B2GP-PLYP-D3(BJ)//ωB97X-D3(BJ) predicts that the gas-phase dissociative electron attachment e⁻ + GeCl3(Me-amd) → GeCl2(Me-amd) + Cl⁻ (Me-amd: N,N'-dimethylacetamidinato) (remark: not checked against measurements) has a thermochemical threshold Eth(0 K) of 0.26 eV.
PBE0-D3(BJ)//ωB97X-D3(BJ) gives the gas-phase dissociative electron attachment e⁻ + GeMe(NMe2) → GeMe + NMe2⁻ (remark: not checked against measurements) a thermochemical threshold Eth(0 K) of 2.78 eV.
r²SCAN gives Zn impurity at the Σ5 (210)[001] symmetric tilt grain boundary in face-centered cubic Rh (area per solute atom of 0.81 nm²) (remark: this method missed its lab check) a minimum segregation energy over all sites, relative to a substitutional site in bulk Rh (negative if bound) of -0.25 eV.
r2SCAN-D4//PBE0-D3(BJ) gives the gas-phase reaction Sn(dmap)2 + H2O → Sn(OH)(dmap) + Hdmap (dmap: 1-dimethylamino-2-propoxo) (remark: not checked against measurements; the saddle lies below the separated products; the barrier from the reactants' complex may be much higher) an enthalpy of activation at 298 K (one step, relative to separated reactants) of 23.3 kJ mol⁻¹.
harmonic transition-state theory on RPBE//rev-vdW-DF2 gives the reaction CoO(acac)* → CoO* + acac* on Co(0001) (acac: acetylacetonate) (remark: the saddle has no imaginary mode on a rigid slab) a log10 of the forward rate constant in s⁻¹ at 200 °C of -7.1, a log10 of the forward rate constant in s⁻¹ at 300 °C of -3.9, a log10 of the forward rate constant in s⁻¹ at 400 °C of -1.6 and a log₁₀(k_−1/s⁻¹), reverse step, per site with θ = 1 for each reacting adsorbate, T = 300 °C of 8.4.
r²SCAN gives dissolved W in MoSi2 (I4/mmm) (rich limits set by the pure elements or spontaneous vacancies, ignoring other compounds) (remark: this method missed its lab check; may not be converged with the cell's size; this route is in doubt) an equilibrium activation energy for diffusion by the Mo vacancy mechanism, relative to its most stable site (Mo-rich limit) of 10.76 eV and an activation energy for Mo-vacancy-mediated diffusion at equilibrium under Si-rich conditions, referenced to the most stable site of 9.35 eV.
r2SCAN ΔSCF on r2SCAN+rVV10 geometries gives a C atom (in a molecule with no bond to the surface; bonded to 3 H and C; C-C 1.51 Å; one of 3 alike) of intact adsorbed Hf(NEtMe)4 on α-cristobalite SiO2(101) slab with single (Q3) silanols at a coverage of 4.9 nm⁻² (at a coverage of 0.61/nm²) (remark: not checked against measurements; at best metastable, as a reacted form is lower) a C 1s photoelectron peak shift on the binding-energy scale, taking C bonded to 3 H and one C in vapor-phase TEMAH as zero of -0.24 eV, an initial-state part of the C 1s shift (relative to C bonded to 3 H and C in gaseous Hf(NEtMe)4) of 0.51 eV and a final-state (screening) part of the C 1s shift (relative to C bonded to 3 H and C in gaseous Hf(NEtMe)4) of -0.75 eV.
LAK on r2SCAN geometries gives InP (F-43m) at a substitutional Se doping level of 3.1×10²⁰ cm⁻³ (P-site dopant fraction x = 1.56%) (periodically repeated neutral impurity, at the pure host's r2SCAN+rVV10 lattice constants, SOC not included) (remark: not checked against measurements; the sampled k-points may miss some valleys) a Fermi level relative to the conduction band minimum of the undoped host at the same electron concentration with a jellium background of 0.728 eV.
HSE06 ΔSCF on r2SCAN+rVV10 geometries predicts that a Si atom (in SiH3; bonded to 3 H, and to Ge of the surface; one of 2 alike) of reacted Si2H6 (split into 2 × SiH3 (on Ge)) on clean Ge(100)-p(2×2) with buckled dimers (at a coverage of 0.78/nm²) (remark: not checked against measurements; other products may be lower) has a Si 2p3/2 binding energy shift relative to Si bonded to 3 H and Si in gas-phase Si2H6 of -1.88 eV.
scalar-relativistic ωB97M-V gives a two-atom system of uncharged Li and Ga in free space (lowest-lying state found, central collision (b = 0), energy in the centre-of-mass frame) (remark: not checked against measurements) a distance of closest approach at 1 eV of 1.768 Å, a distance of closest approach at 3 eV of 1.518 Å, a distance of closest approach at 10 eV of 1.189 Å, a distance of closest approach at 30 eV of 0.900 Å, a distance of closest approach at 100 eV of 0.646 Å and a distance of closest approach at 300 eV of 0.4414 Å.
HSE06 predicts that B(Hf) in monoclinic hafnium oxide (q = -1, off-site relaxation to a geometry resembling B_i + neighboring vacancy) has an interatomic distance between B and the closest of the hafnium atoms neighboring it or its unrelaxed position of 2.53 Å, a radial force constant for the shortest B–Hf contact (counting Hf atoms neighbouring B or its unrelaxed site) of 8.0 eV/Å², a B–O distance (4th nearest O among the neighbors of B and of its original site) of 3.11 Å, a longitudinal spring constant between boron and its 4th nearest oxygen atom among the neighbors of its relaxed and initial positions of -1.0 eV/Å², a B–O distance (5th nearest O among the neighbors of B and of its original site) of 3.23 Å and a longitudinal spring constant between boron and its 5th nearest oxygen atom among the neighbors of its relaxed and initial positions of -0.9 eV/Å².
r2SCAN+rVV10 gives sphalerite-structure AlN:(Ca,Zr) with 25 at.% Ca and 25 at.% Zr relative to all cations (0 GPa, Al24Ca12Zr12N48 quasirandom supercell, single configuration) (remark: not checked against measurements) an energy above the wurtzite phase of 147.1 meV per formula unit.
a mean-field microkinetic model on RPBE//rev-vdW-DF2 (worse than guessing on published processes) predicts that thermal-mode ALD of NbSi2, step 1 NbCl5, step 2 SiH4, step 3 H2, on the Si-terminated NbSi2(10-12) growth surface (doses: 10 Pa for 2 s then 100 Pa for 10 s then 100 Pa for 10 s, with 5 s purges) (remark: this model missed its lab check; some by-products' volatility is assumed; saturation is unsure, as dense layers rebuild the surface; a dose's limit may be the assumed depth at some temperatures) has a minimum ALD-window substrate temperature (50–400 °C scanned) of 200 °C and a highest temperature of the ALD window, scanned from 50 to 400 °C of 400 °C.
rev-vdW-DF2 gives SiBr3N(CH3)2(ads) → N(CH3)2(ads) + SiBr3(ads) on C49-TiSi2(021) (Si termination, a < c < b) (remark: this method missed its lab check; only an estimate, as no saddle converged) a barrier height from the adsorbed reactant to the transition state of 1.33 eV and a saddle-point energy with respect to the gaseous reactant of 0.59 eV.
r2SCAN+rVV10 gives the AbA BcB AbA polytype of 3-layer WS2 (stacking written from the bottom layer up, anion sites capitalized, field-effect doping with two symmetric gates, 300 K electronic temperature, no relaxation upon doping) (remark: not checked against measurements) a fractional carrier population of layer 1 from the bottom at an n-type doping of 1×10¹³ cm⁻² of 0.39, a fractional carrier population of layer 2 from the bottom at an n-type doping of 1×10¹³ cm⁻² of 0.22, a fractional carrier population of layer 3 from the bottom at an n-type doping of 1×10¹³ cm⁻² of 0.39, a fractional carrier population of layer 1 from the bottom at an n-type doping of 3×10¹³ cm⁻² of 0.40, a fractional carrier population of layer 2 from the bottom at an n-type doping of 3×10¹³ cm⁻² of 0.20 and a fractional carrier population of layer 3 from the bottom at an n-type doping of 3×10¹³ cm⁻² of 0.40.
GGA-PBEsol predicts that the Σ77 (645)[11-2] symmetric tilt grain boundary in fcc Ir (remark: the same calculation in r2SCAN missed its lab check) has an EGB of 1.700 J/m².
r²SCAN predicts that F trapped at a vacancy of O in IrO2 (P42/mnm) (F next to 3 Ir and 1 O) has a shortest fluorine-iridium distance of 2.06 Å, a shortest fluorine-oxygen distance of 2.48 Å and a d(F–V_O) with the vacancy at the nearest ideal O site of 0.03 Å.
ωB97X-D3(BJ) gives the transition state for gas-phase ligand exchange between IrF6 and BCl3 to give IrClF5 and BCl2F (quartet path, step 1 of 2) an unsigned imaginary frequency νi of 132 cm^-1, a r_F–Cl (extra reactant–reactant bond) of 2.41 Å, a F-Cl Mayer bond order (extra bond between the reactants) of 0.16, a Hirshfeld partial charge summed over the first reactant's atoms of -0.20 e and an integrated spin density on the atoms of reactant 1 of 2.12.
LAK on r2SCAN geometries predicts that an O atom (bonded to 1 In and 3 Zn; 2.98 Å from the defect) at an O vacancy (charge +2; the missing O was bonded to 1 Ga and 2 Zn; nearest metals Zn at 2.0 Å, Zn at 2.0 Å, Ga at 2.6 Å, Ga at 2.9 Å and In at 3.7 Å) in amorphous InGaZnO4 (remark: such values missed their lab check; a learned potential made the glass; includes a lasting rearrangement of the glass) has a ¹⁷O QCC (C_Q) of -2.95 MHz.
PBE0-D3(BJ) gives the gas-phase reaction Al(CH2CHCH2)(N(CH3)2)2 → AlH(CH2CHCH2)(N(CH3)2) + CH3NCH2 an imaginary frequency of the transition state (magnitude) of 535 cm^-1, a length of the breaking C-H bond in the transition state of 1.741 Å, a length of the breaking Al-N bond in the transition state of 1.999 Å and an aluminum-hydrogen distance in the activated complex (bond being formed) of 1.707 Å.
RPBE//rev-vdW-DF2 predicts that an adlayer of atomic O on Si-terminated MnP-type RhSi(011) (axes b < a < c) (1.58 nm² cell) (remark: not checked against measurements) has a mean reaction energy per adsorbate for forming the adlayer from O2(g), at 0.6 nm⁻² of -1.93 eV.
GGA-PBEsol predicts that TiO2 (anatase, 8 f.u.) with 4 of the O sites occupied by F and 1 of the Ti sites vacant (most stable ordering identified (P2), optimized at zero stress, undistorted anatase axes labeled so that a ≤ b, single-domain state at 0 K and fixed strain) (remark: the same calculation in r2SCAN+rVV10 missed its lab check) has a minimum eigenvalue of the total (electronic + ionic) dielectric tensor of 21.0, a second-largest principal static dielectric constant of 51.9 and a static dielectric constant εs (largest principal component) of 66.8.
r²SCAN predicts that a Ga atom (bonded to 4 O; 2.83 Å from the defect) at interstitial H (charge -1; as H on metal; nearest metals Ga at 1.7 Å, Ga at 1.7 Å, Ga at 2.8 Å, Ga at 3.1 Å and Zn at 3.3 Å) in In-Ga-Zn oxide (amorphous, 2:1:1 metal atomic ratio) (remark: such values missed their lab check; a learned potential made the glass; usually not the lowest form at this charge) has a ⁷¹Ga NMR quadrupolar coupling parameter C_Q of 17.2 MHz and a η (EFG) of 0.46.
harmonic transition-state theory on r2SCAN+rVV10//rev-vdW-DF2 predicts that decomposition of adsorbed Al(CH3)2Br to adsorbed Al(CH3)Br and adsorbed CH3 on the Mo(321) surface (remark: the same calculation in rev-vdW-DF2 missed its lab check on barriers; the saddle is mainly another motion than the bond's breaking; further bonds break past the saddle) has a log10 of the forward rate constant in s⁻¹ at 200 °C of 12.1, a log10 of the forward rate constant in s⁻¹ at 300 °C of 12.3, a log10 of the forward rate constant in s⁻¹ at 400 °C of 12.4, a log₁₀(k_−1/s⁻¹), reverse step, per site with θ = 1 for each reacting adsorbate, T = 300 °C of 6.5 and a log10 of the reaction probability per gas-surface collision at 300 °C of 0.0.
HSE06 on r2SCAN geometries predicts that a metal with a share of the trapped electrons at interstitial H (charge -1; with two electrons trapped on metals) in amorphous In-Ga oxide (In:Ga = 1:1) (remark: such values missed their lab check; a learned potential made the glass; some sites may ionize in a larger cell; most sites include a lasting rearrangement of the glass; most sites are probably less stable than at charge +1) has a mean absolute ⁷¹Ga quadrupolar coupling constant C_Q over 6 sites where that atom is Ga of 19.9 MHz, a ⁷¹Ga nuclear quadrupole coupling constant C_Q (smallest absolute value, 6 sites with Ga in that position) of 11.5 MHz, a greatest absolute value of e²qQ/h (C_Q) for ⁷¹Ga among 6 such sites occupied by gallium of 30.9 MHz and a 1σ width of the distribution of ⁷¹Ga quadrupolar coupling magnitudes C_Q over 6 sites where that atom is gallium of 7.5 MHz.
r2SCAN-D4//PBE0-D3(BJ) gives the gas-phase reaction WOF4(SMe2) → WOF4 + Me2S (remark: this method missed its lab check) a bond strength as the dissociation enthalpy at T = 298 K of 77.7 kJ mol⁻¹.
TASK gives SrPt3Al2 (P6/mmm) (remark: not checked against measurements; the lattice has imaginary phonons at 295 K in one or more functionals) a product of bulk resistivity and electron mean free path for current along a, with constant mean free path of 32.0 ×10⁻¹⁶ Ω m², a resistivity–mean free path product for transport along c, constant-λ approximation of 7.06 ×10⁻¹⁶ Ω m² and a ρλ averaged over directions at constant λ of 14.7 ×10⁻¹⁶ Ω m².
harmonic transition-state theory on rev-vdW-DF2 predicts that the reaction Ru(PF3)2* → Ru(PF3)* + PF3* on Ru/Si-terminated CsCl-type RuSi(110) (remark: this method missed its lab check on barriers; an earlier saddle may be higher) has a log10 of the forward rate constant in s⁻¹ at 200 °C of -0.7, a log10 of the forward rate constant in s⁻¹ at 300 °C of 1.7, a log10 of the forward rate constant in s⁻¹ at 400 °C of 3.3 and a log₁₀(k_−1/s⁻¹), reverse step, per site with θ = 1 for each reacting adsorbate, T = 300 °C of 4.2.
r2SCAN-D4//ωB97X-D3(BJ) gives the gas-phase dissociative electron attachment e⁻ + MoMeCl4 → MoMeCl3 + Cl⁻ (remark: not checked against measurements) a thermochemical threshold Eth(0 K) of -1.26 eV.
dielectric-dependent r2SCAN hybrid on r2SCAN geometries gives a vacant Ga site at the As-core 30° Shockley partial dislocation in gallium arsenide (F-43m) (Burgers vector 1/6⟨112⟩, line along ⟨110⟩, glide plane (111), core structure: glide set, with its core atoms paired along the line, one defect per 16.0 Å of line) (remark: the same calculation in r2SCAN missed its lab check in Si; includes the potential of a charged line, which depends on the cell) a defect–dislocation binding energy for q = -2, positive for attraction of 1.22 eV.
HSE06 (partly with r2SCAN force constants) + T-matrix and Boltzmann transport predicts that Ru(Al) in aluminum arsenide (q = +1, defect density 1×10²⁰ cm⁻³, without phonon-carrier scattering) (remark: the same calculation in r2SCAN missed its lab check on dopants that give free carriers; the defect's scattering is probably a little low) has a lattice thermal conductivity κL at 300 K including only the force-constant perturbation of the defect of 74.9 W/m-K.
PBE0-D3(BJ)//ωB97X-D3(BJ) gives the gas-phase ion-pair formation e⁻ + SH(NEt2) → S(NEt2)⁺ + H⁻ + e⁻ (remark: not checked against measurements) a thermochemical threshold Eth(0 K) of 9.70 eV.